First-principles data

CuMg$_2$ in No. 164 was studied in r²SCAN, where its density equals 3.393 g/cm³, its mean distance to the nearest neighbour equals 2.733 Å, its lattice constant a equals 3.027 Å, its lattice constant c equals 13.83 Å and its mean distance from the Mg site to its 12 nearest neighbours equals 3.043 Å.
HfZnCu$_2$Se$_3$Te in No. 8 was studied in GGA-PBEsol, where its density equals 6.920 g/cm³, its mean distance to the nearest neighbour equals 2.415 Å, its lattice constant a equals 7.824 Å, its lattice constant b equals 8.201 Å, its lattice constant c equals 6.416 Å and its β of the conventional cell equals 121.0 °.
Within HSE, CsSrCaO6Br in R3 is found to have a density of 4.449 g/cm³, a mean distance to the nearest neighbour of 1.998 Å, a lattice constant a of 5.837 Å, a lattice constant c of 16.57 Å and a mean distance from the Br site to its 6 nearest neighbours of 1.789 Å.
Within HSE06+D3, HgO in No. 154 ([11-20] axis strained uniaxially by +2%) is found to have a density of 10.31 g/cm³ and a mean transverse strain of -0.467 %. Measurements on unstrained HgO (trigonal, P3121) find a density of 11.14 g/cm³.
Within HSE, SiGe in P63mc is found to have a density of 3.914 g/cm³, a mean distance to the nearest neighbour of 2.401 Å, a lattice constant a of 3.920 Å, a lattice constant c of 19.27 Å and a mean distance from the Ge site to its 4 nearest neighbours of 2.403 Å.
Within r²SCAN, CuPt$_{12}$Ti$_3$ in No. 123 is found to have a density of 17.76 g/cm³, a mean distance to the nearest neighbour of 2.726 Å, a lattice constant a of 3.911 Å, a lattice constant c of 15.57 Å and a mean distance from the Ti site to its 12 nearest neighbours of 2.762 Å.
Within HSE, Fe$_4$As$_3$PSe$_4$ in No. 1 (P1 site ordering, fraction of unlike pairs = 40%) is found to have a density of 7.302 g/cm³, a mean distance to the nearest neighbour of 2.308 Å, a lattice constant a of 6.411 Å, a lattice constant b of 8.202 Å and a lattice constant c of 8.203 Å.
Within r²SCAN, Sc$_4$GaN$_5$ in No. 166 is found to have a density of 4.801 g/cm³, a mean distance to the nearest neighbour of 2.220 Å, a lattice constant a of 3.162 Å, a lattice constant c of 38.29 Å and a mean distance from the Ga site to its 6 nearest neighbours of 2.173 Å.
Within HSE, AlGaBSb$_3$ in No. 8 is found to have a density of 5.240 g/cm³, a mean distance to the nearest neighbour of 2.413 Å, a lattice constant a of 13.72 Å, a lattice constant b of 4.093 Å, a lattice constant c of 5.909 Å and a β of the conventional cell of 115.4 °.
Ti4InP3 in P63/mmc was studied in r²SCAN, where its density equals 4.915 g/cm³, its mean distance to the nearest neighbour equals 2.497 Å, its lattice constant a equals 3.473 Å, its lattice constant c equals 25.82 Å and its mean distance from the P site to its 6 nearest neighbours equals 2.455 Å.
Nb2Ta4Mo3 in P-3m1 was studied in r²SCAN, where its density equals 12.93 g/cm³, its mean distance to the nearest neighbour equals 2.736 Å, its lattice constant a equals 4.620 Å, its lattice constant c equals 8.322 Å and its mean distance from the Ta site to its 8 nearest neighbours equals 2.821 Å.
Nb2MnSe4 in C2/m (spins alternating (110) planes) was studied in GGA-PBEsol, where its density equals 6.949 g/cm³ and its mean distance to the nearest neighbour equals 2.560 Å.
GaLiCl$_4$ in No. 82 was studied in HSE, where its density equals 2.062 g/cm³.
Al$_4$Ga$_3$NiCa$_2$ in No. 115 was studied in r²SCAN, where its density equals 4.009 g/cm³, its mean distance to the nearest neighbour equals 2.661 Å, its lattice constant a equals 4.158 Å, its lattice constant c equals 10.93 Å and its mean distance from the Ni site to its 4 nearest neighbours equals 2.483 Å.
Within GGA-PBEsol, AlCu$_9$NiIr in No. 156 is found to have a density of 9.954 g/cm³, a mean distance to the nearest neighbour of 2.444 Å, a lattice constant a of 4.050 Å, a lattice constant c of 9.979 Å and a mean distance from the Ir site to its 14 nearest neighbours of 2.659 Å.
AgGdGe in No. 194 was studied in GGA-PBEsol, where its density equals 8.919 g/cm³, its mean distance to the nearest neighbour equals 2.758 Å, its lattice constant a equals 4.432 Å, its lattice constant c equals 7.391 Å and its mean distance from the Ag site to its 3 nearest neighbours equals 2.559 Å.
Within HSE, Sc$_3$O$_4$Br in No. 123 is found to have a density of 3.969 g/cm³, a mean distance to the nearest neighbour of 2.213 Å, a lattice constant a of 3.685 Å, a lattice constant c of 8.589 Å and a mean distance from the Sc site to its first shell of neighbours of 2.127 Å.
SrCu3InSe4 in Ama2 was studied in r²SCAN, where its density equals 5.668 g/cm³, its mean distance to the nearest neighbour equals 2.524 Å, its lattice constant a equals 10.97 Å, its lattice constant b equals 10.97 Å, its lattice constant c equals 6.906 Å and its mean distance from the Se site to its first shell of neighbours equals 2.519 Å.
Within r²SCAN, SnPbCu$_2$SeTe$_3$ in No. 40 is found to have a density of 6.148 g/cm³, a mean distance to the nearest neighbour of 2.619 Å, a lattice constant a of 8.819 Å, a lattice constant b of 9.332 Å, a lattice constant c of 12.01 Å and a mean distance from the Pb site to its 4 nearest neighbours of 3.072 Å.
Within GGA-PBEsol, CdPbTe2 in P4/mmm is found to have a density of 7.892 g/cm³, a mean distance to the nearest neighbour of 3.108 Å, a lattice constant a of 4.411 Å, a lattice constant c of 6.216 Å and a mean distance from the Cd site to its 6 nearest neighbours of 3.115 Å.
Within HSE, Ca2LaLuCu2Se6 in Pm is found to have a density of 5.541 g/cm³, a mean distance to the nearest neighbour of 2.709 Å, a lattice constant a of 8.411 Å, a lattice constant b of 4.038 Å, a lattice constant c of 8.962 Å and a β of the conventional cell of 101.6 °.
Within r²SCAN, Ga$_2$InBP$_4$ in No. 160 is found to have a density of 4.163 g/cm³, a mean distance to the nearest neighbour of 2.243 Å, a lattice constant a of 3.782 Å, a lattice constant c of 37.58 Å and a mean distance from the P site to its first shell of neighbours of 2.305 Å.
Pd$_2$Ni$_3$Co in No. 156 was studied in GGA-PBEsol, where its density equals 10.35 g/cm³, its mean distance to the nearest neighbour equals 2.482 Å, its lattice constant a equals 2.583 Å, its lattice constant c equals 12.44 Å and its mean distance from the Pd site to its 12 nearest neighbours equals 2.646 Å.
CrNb$_4$TaC$_3$ in No. 8 was studied in r²SCAN, where its density equals 8.847 g/cm³, its mean distance to the nearest neighbour equals 2.119 Å, its lattice constant a equals 15.94 Å, its lattice constant b equals 3.097 Å, its lattice constant c equals 4.872 Å and its β of the conventional cell equals 91.31 °.